NaAlS2 [R-3m] was studied in r²SCAN+rVV10, where its electron band mass equals 0.43 m_e.
indium monotelluride [#12] was studied in r²SCAN+rVV10, where its electron band mass equals 0.23 m_e. Measurements on InTe (tetragonal, I4/mcm) find an electron mass of 0.09 m_e.
Within r²SCAN+rVV10, LaIn2I5 [#11] is found to have an electron band mass of 4.33 m_e.
Within r²SCAN+D4, copper(I) tetraiodomercurate(II) [#82] is found to have an electron band mass of 0.28 m_e.